A Sn atom occupying a Zr lattice site in monoclinic zirconia (P21/c, monoclinic) (charge -1, spin 1/2, about C1 symmetry, nucleus: Zr with 7 O at 2.07 to 2.27 Å, 3.52 Å from the atom with the most spin) was studied in hybrid DFT (HSE06) (remark: this charge is never the stable one; the isotropic part is numerically unsure by about 3 MHz; the isotropic part lacks core polarization), where its principal ⁹¹Zr hyperfine value (smallest in size) equals 3.44 MHz, its principal ⁹¹Zr hyperfine value (middle in size) equals 3.96 MHz and its principal ⁹¹Zr hyperfine value (largest in size) equals 4.66 MHz.

Within hybrid DFT (HSE06), the W–La complex (W_Hf–La_Hf) in HZO (Pc, monoclinic) (polar orthorhombic phase, Hf and Zr in alternate (001) planes, charge -1, spin 1, about C1 symmetry, nucleus: Zr with 7 O at 2.03 to 2.26 Å, 3.45 Å from the atom with the most spin) (remark: hardly checked against measurements for such a metal; the isotropic part is numerically unsure by about 3 MHz; the isotropic part lacks core polarization) is found to have a principal ⁹¹Zr hyperfine value (smallest in size) of -5.49 MHz, a principal ⁹¹Zr hyperfine value (middle in size) of -6.04 MHz and a principal ⁹¹Zr hyperfine value (largest in size) of -6.78 MHz.